Pt-Al compound PtAl2 (Fm-3m), Ga_Pt
functional: r²SCAN
Bader charge on Ga: -2.69 e
magnetic moment on the Ga atom: 0 μ_B
defect relaxation volume: 2.1 Å³
nearest Ga–Al separation: 2.61 Å

pristine (010) facet of β-phase Ga2O3, surface Ga atom (bonded to 4 O; level with the adsorbate-free surface's top heavy atom; one of 2 alike) beside intact adsorbed acetic acid, coverage 0.73 × 10¹⁴ cm⁻²
functional: r²SCAN on r²SCAN+rVV10 geometries
remark: the surface is metastable, as it has a lower form; at best metastable, as a reacted form is lower; a bond of the surface opens
ground-state partial charge on Ga from Bader analysis: 1.88 e
Bader charge on Ga in the core-hole state, including the charge of the hole: 2.26 e
full span of initial-state Ga 2p3/2 XPS shifts within the set of like atoms (highest − lowest): 0.08 eV

MgO (Fm-3m), Ga on Mg's site next to interstitial H, charge -2, atom: Ga with 1 H at 1.69 Å, 6 O at 2.32 to 2.46 Å and 7 Mg at 2.83 to 2.98 Å, part of the defect
functional: r²SCAN
ground-state q_Bader(Ga): 0.64 e

clean Cu(111), Ga atom (bonded to 3 Cu of the surface) of reacted GaI3 (split into GaI (on Cu) and 2 × I (on Cu)), coverage 1.14 × 10¹⁴ cm⁻²
functional: r²SCAN on r²SCAN+rVV10 geometries
remark: other products may be lower
ground-state partial charge on Ga from Bader analysis: 0.38 e
Bader charge on Ga in the core-hole state, including the charge of the hole: 0.30 e
change in adsorbate Bader electron population from the ground state to the core-hole state (overestimates electron transfer): 1.03

W (Pm-3n), Ga on W's site, the lowest of the inequivalent sites
functional: r²SCAN
Bader charge on Ga: -0.28 e
magnetic moment on the Ga atom: 0 μ_B
defect relaxation volume: -2.8 Å³
nearest Ga–W separation: 2.81 Å

pristine GaN(10-10), surface Ga atom (bonded to 3 N, and to F of the adsorbate; 0.1 Å below the adsorbate-free surface's top heavy atom; one of 2 alike) beside the adsorbed product of the step WF6 → WF5* + F*, coverage 1.01 × 10¹⁴ cm⁻²
functional: r²SCAN on r²SCAN+rVV10 geometries
remark: the product may have lower forms
ground-state partial charge on Ga from Bader analysis: 1.66 e
Bader charge on Ga in the core-hole state, including the charge of the hole: 1.98 e
full span of initial-state Ga 2p3/2 XPS shifts within the set of like atoms (highest − lowest): 0.18 eV

WN (Pm-3m), Ga on W's site
functional: r²SCAN
Bader charge on Ga: 1.33 e
magnetic moment on the Ga atom: 0 μ_B
defect relaxation volume: -1.2 Å³
nearest Ga–N separation: 2.06 Å

gallium arsenide (GaAs), V_As–N_As pair, charge +3, atom: Ga with 1 N at 1.97 Å and 2 As at 2.45 Å, 2.0 Å from the defect
functional: r²SCAN
ground-state q_Bader(Ga): 0.87 e
shift in the QTAIM atomic charge of Ga from its value in the defect-free crystal: 0.20 e

gallium phosphide (GaP), Te_P–Mg_Ga pair, charge 0, atom: Ga with 3 P at 2.33 to 2.34 Å and 1 Te at 2.61 Å, 2.6 Å from the defect
functional: r²SCAN
ground-state q_Bader(Ga): 0.76 e
shift in the QTAIM atomic charge of Ga from its value in the defect-free crystal: -0.04 e

hydroxylated alpha-phase Al2O3 (0001) with 15.3 × 10¹⁴ bridging OH groups per cm², Ga atom (in Cl5Ga2; bonded to 3 Cl, and to 3 O of the surface) of the adsorbed product of the step O-H* + Ga2Cl6 → O-Ga2Cl5* + HCl, coverage 0.73 × 10¹⁴ cm⁻²
functional: r²SCAN on r²SCAN+rVV10 geometries
remark: the product may have lower forms
ground-state partial charge on Ga from Bader analysis: 1.80 e
Bader charge on Ga in the core-hole state, including the charge of the hole: 2.10 e
change in adsorbate Bader electron population from the ground state to the core-hole state (overestimates electron transfer): 0.27

4H-SiC, Ga_Si–F_C pair, 4H polytype, charge +2, on the Si site with 4 C at 1.89 to 1.90 Å and the C site with 4 Si at 1.89 Å, atom: Ga with 3 C at 1.93 to 1.94 Å and 1 F at 2.36 Å, part of the defect
functional: r²SCAN
ground-state q_Bader(Ga): 1.26 e

Si(100)-(2×1), with one NH2 and one H on each dimer, and every NH2 on the same side of the row, Ga atom (bonded to 3 C, and to N of the surface) of intact adsorbed GaMe3, coverage 0.85 per nm²
functional: r²SCAN on r²SCAN+rVV10 geometries
ground-state partial charge on Ga from Bader analysis: 1.31 e
Bader charge on Ga in the core-hole state, including the charge of the hole: 1.58 e
change in adsorbate Bader electron population from the ground state to the core-hole state (overestimates electron transfer): 0.16

tantalum nitride (Ta4N5) (I4/m), Ga_N, lowest-energy inequivalent site
functional: r²SCAN
Bader charge on Ga: 0.84 e
magnetic moment on the Ga atom: 0 μ_B
defect relaxation volume: 3.7 Å³
nearest Ga–N separation: 2.13 Å
nearest Ga–Ta separation: 2.67 Å

NbSi2 (P6222), Ga migration by the vacancy mechanism, on Si's site, paired with a vacancy of Si
functional: r²SCAN
net atomic charge of Ga from Bader analysis, lowest-energy state: -0.13 e
Ga magnetic moment in the lowest-energy configuration: 0 μ_B
ΔV_rel (ground state): 1.7 Å³
nearest gallium-silicon separation in the lowest-energy state: 2.53 Å
nearest gallium-niobium separation in the lowest-energy state: 2.67 Å